First-principles data

r²SCAN+rVV10 predicts that monoclinic TaTi2S6 (#12) has a V/N of 20 Å³/atom. r²SCAN gives monoclinic AlGa2Sr8 (#12) a V/N of 39 Å³/atom. r²SCAN predicts that tetragonal Ga4Rh3MgLa2 (#115) has a V/N of 20 Å³/atom. r²SCAN+rVV10 predicts that orthorhombic AgLaBaTeS2 (#63) has a V/N of 30 Å³/atom. r²SCAN+rVV10 predicts that monoclinic CrGaTe3 (#11) has a V/N of 30 Å³/atom. r²SCAN gives monoclinic KNO (#12) a V/N of 16 Å³/atom. r²SCAN+U gives BaHoFe4O7 (P1) a V/N of 14 Å³/atom. r²SCAN+rVV10 predicts that triclinic C11H21AlO6 (#2) has a V/N of 9 Å³/atom. r²SCAN+rVV10 gives triclinic PdAgNa2Br6 (#1) a V/N of 26 Å³/atom. r²SCAN predicts that monoclinic CoYSi2 (#11) has a V/N of 16 Å³/atom. r²SCAN gives hexagonal In9Pt2Ba (#191) a V/N of 26 Å³/atom. r²SCAN predicts that monoclinic Cr2MnSe4 (#12) has a V/N of 20 Å³/atom. r²SCAN predicts that tetragonal RhFeV4 (#123) has a V/N of 13 Å³/atom. r²SCAN gives rhombohedral BiSc2S (#160) a V/N of 22 Å³/atom. r²SCAN predicts that SrCaZn4 (Imm2) has a V/N of 22 Å³/atom. r²SCAN+rVV10 predicts that monoclinic HgNF (#14) has a V/N of 20 Å³/atom.